Calculated properties

According to GW (G0W0 from r²SCAN), Ag2CdSiSe3S (space group No. 8) has a theoretical least direct gap of 1.77 eV, a quasiparticle weight at valence top of 0.77, a quasiparticle weight at conduction bottom of 0.80, a theoretical band gap with spin-orbit coupling of 1.66 eV and a theoretical least direct gap with spin-orbit coupling of 1.74 eV.
According to HSE06 hybrid DFT, Ba4PdRe2O12 (space group No. 12) has a theoretical least direct gap of 2.51 eV, a theoretical band gap with spin-orbit coupling of 2.44 eV and a theoretical least direct gap with spin-orbit coupling of 2.44 eV.
At the HSE06 hybrid DFT level, Sn3Te2Cl2 (space group C2/m) shows a theoretical least direct gap of 1.08 eV, a theoretical band gap with spin-orbit coupling of 0.29 eV and a theoretical least direct gap with spin-orbit coupling of 0.96 eV.
At the r²SCAN+rVV10 level, C12H14N2O7S (space group No. 2) shows a theoretical least direct gap of 2.51 eV.
At the r²SCAN+rVV10 level, CaAgHgBr5 (space group C2/c) shows a theoretical least direct gap of 2.14 eV and a theoretical band gap with spin-orbit coupling of 2.13 eV.
According to HSE06 hybrid DFT, BaZnAsH (space group No. 156) has a theoretical least direct gap of 2.04 eV and a theoretical band gap with spin-orbit coupling of 1.77 eV.
According to HSE06 hybrid DFT, SrCa2MgBr8 (space group No. 10) has a theoretical least direct gap of 5.31 eV, a theoretical band gap with spin-orbit coupling of 5.17 eV and a theoretical least direct gap with spin-orbit coupling of 5.17 eV.
At the HSE06 hybrid DFT level, CsLi(NH2)2 (space group No. 180) shows a theoretical least direct gap of 3.72 eV and a theoretical band gap with spin-orbit coupling of 3.67 eV.